First-principles data

At the r2SCAN+rVV10 level, C₇H₁₃NO₄ (#7) shows a 2p orbital population per N atom (occupied states) of 3.8 and a DOS-weighted average of E − E_VBM over occupied N 2p states of -4.85 eV.